First-principles data

## clean bixbyite In2O3(111) surface, surface In atom (bonded to 5 O, and to Cl of the adsorbate; 0.8 Å below the adsorbate-free surface's top heavy atom) beside reacted ZrCl4 (split into Cl3Zr (on In and O) and Cl (on In)), coverage 0.56 per nm²
HSE06 ΔSCF on r2SCAN+rVV10 geometries results
remark: its lab check passed, but had no case like this; other products may be lower
In 3d5/2 binding energy shift relative to the substrate peak: -0.10 eV

## hydroxylated hexagonal La2O3(0001) surface at a coverage of 10.0 OH nm⁻², In atom (in C2H6In; bonded to 2 C, and to 2 O of the surface) of the adsorbed product of the step O-H* + InMe3 → O-InMe2* + CH4, coverage 0.83 per nm²
HSE06 ΔSCF on r2SCAN+rVV10 geometries results
remark: not checked against measurements; one of several forms of this termination; the surface is metastable, as it has a lower form; the product may have lower forms; a little less sure, as it converged slowly
binding-energy shift ΔE_B of the In 3d5/2 peak from In with 3 C neighbours in trimethylindium vapour: -2.28 eV

## clean InP(110), surface In atom (bonded to 3 P, and to As of the adsorbate; 0.5 Å below the adsorbate-free surface's top heavy atom) beside intact adsorbed AsH3, coverage 0.68 per nm²
PBEsol ΔSCF on r2SCAN+rVV10 geometries results
remark: its lab check passed, but had no case like this
In 3d5/2 binding energy shift relative to the substrate peak: 0.15 eV

## clean Co(0001), In atom (bonded to 3 Co of the surface) of reacted InCl3 (split into In (on Co) and 3 × Cl (on Co)), coverage 1.19 per nm²
RPBE ΔSCF on r2SCAN+rVV10 geometries results
remark: not checked against measurements; other products may be lower
shift in In 3d5/2 core ionisation energy (binding energy plus adsorbate-free surface work function) relative to indium attached to 3 Cl in InCl3 gas: -4.37 eV